Compound; Case; Theory; Remark; Result
a-In–Ga–Zn–O with cation ratio In:Ga:Zn = 3:2:1; "O atom (bonded to 2 In and 2 Ga; 2.73 Å from the defect) at an O vacancy holding one H (charge -1; as H on metal; the missing O was bonded to 1 In, 1 Ga and 2 Zn; nearest metals Ga at 1.8 Å, Zn at 2.1 Å, In at 2.4 Å, Zn at 2.7 Å and Ga at 3.2 Å)"; r²SCAN; "such values missed their lab check; a learned potential made the glass; it may ionize in a larger cell; metals trap two of the electrons, and in HSE06 such forms are almost never as stable as charge +1"; "quadrupole coupling C_Q of ¹⁷O -3.35 MHz; field-gradient asymmetry η 0.62"
clean ZrN(100); ordered monolayer of the phosphonic acid C6H7O3P (R-PO(OH)2 → RPO3H* + ½ H2, R = phenyl), coverage 4.77 molecules nm⁻², 2 per surface cell; optB88-vdW on rev-vdW-DF2 geometries; not checked against measurements; reaction energy per molecule (from the uncoated surface and the gas, negative if favourable) -4.51 eV